Calculated properties

TaNbN2 (P-6m2) | PET-MAD-S 1.6 (machine-learned potential) | compression modulus: 256 GPa
Ga2Al2Sb3As (R3m) | DFT (PBE) | compression modulus: 49 GPa
Pt6InBi (P4/mmm) | PET-MAD-S 1.6 (machine-learned potential) | compression modulus: 177 GPa
Mg2SnSiO6 (R3) | rigid-ion Morse (force field) | compression modulus: 163 GPa
SnSi3 (Cmcm), cell parameters taken from GeSi3 | DFT (PBEsol) | compression modulus: 123 GPa
Ti3Co3Ge2Si (P-6) | PET-OMat-S (machine-learned potential) | compression modulus: 168 GPa
SnGeO4 (Cmmm) | DFT (PBEsol) | compression modulus: 217 GPa
VSiC2 (P3m1) | PET-MAD-S 1.6 (machine-learned potential) | compression modulus: 214 GPa
K2BiNbO6 (Fm-3m) | DFT (PBEsol) | compression modulus: 148 GPa
B2 WMo (Pm-3m) | DFT (PBE) | compression modulus: 284 GPa
IrSTe (Cm) | PET-OMat-S (machine-learned potential) | compression modulus: 94 GPa
cadmium(II) chloride (R-3m) | PBE+D3(BJ) | compression modulus: 22 GPa
ZrCoP (F-43m) | PET-OMat-S (machine-learned potential) | compression modulus: 170 GPa
SnGe7 (P-43m), on the lattice of SnSi7 | DFT (PBE) | compression modulus: 101 GPa
zirconium orthogermanate (C2/m) | DFT (PBEsol) | compression modulus: 141 GPa; vs observed: ZrGeO4 (I41/a): bulk modulus 238 GPa
Zr2V2WRe (C2/m) | PET-OMAD-S (machine-learned potential) | compression modulus: 178 GPa